La2NiS (Cmcm) by r2SCAN meta-GGA → La 5d orbital occupancy per atom 2.2, La 5d-band center vs. EF (occupied states) -2.44 eV, La 4f orbital occupancy per atom 0.2, La 4f-band center vs. EF (occupied states) -2.08 eV, Ni 3d orbital occupancy per atom 8.9, Ni 3d-band center vs. EF (occupied states) -1.74 eV
CaNpRh5P2 (P4/mmm) by r2SCAN meta-GGA → Np 6d orbital occupancy per atom 2.8, Np 6d-band center vs. EF (occupied states) -3.00 eV, Np 5f orbital occupancy per atom 3.9, Np 5f-band center vs. EF (occupied states) -1.10 eV, Rh 4d orbital occupancy per atom 8.3, Rh 4d-band center vs. EF (occupied states) -2.81 eV